* W3NbCN3 [P3m1, #156]: r2SCAN+D3(BJ)-ATM heat of formation -0.45 eV per atom
* AlRhCl6 [C2, #5]: LDA mh* (harmonic average over directions) 1.811 m0, isotropic shear modulus μ (Hill approximation) 16.37 GPa, E_VRH 41.63 GPa, ν_VRH 0.272
* AlCdAsSe [R3m, #160], ε_biax = -3% in the (0001) plane, all other strains zero: MN12-L calculated bandgap energy 1.77 eV
* Zn2HgTe3 [P3m1, #156], under +2.4% shear between [1-100] and [11-20]: HSE06 lowest Γ-point phonon frequency excluding acoustic modes (imaginary reported as negative) 27.52 cm^-1
* Pt6HfSi4 [P-6m2, #187]: r2SCAN (remark: without LO-TO splitting) highest Γ-point phonon frequency 455 cm^-1
* HgNaRbF6 [P312, #149]: PET-MAD-S 1.6 (machine-learned potential) (remark: without LO-TO splitting) highest Γ-point phonon frequency 453 cm^-1
* Al3Ir3TiHf2Mg3 [Imm2, #44], ε_biax = +1.5% in the (001) plane, all other strains zero: r2SCAN calculated bandgap energy 1.15 eV
* Au2Ti3 [I4/mmm, #139]: PBEsol electronic density of states near the Fermi level (within about 0.2 eV) 1.262 states/eV per atom, isotropic shear modulus μ (Hill approximation) 53.27 GPa, E_VRH 142.7 GPa, single-crystal elastic constant C11 179.6 GPa, single-crystal elastic constant C12 131.6 GPa, single-crystal elastic constant C13 131.9 GPa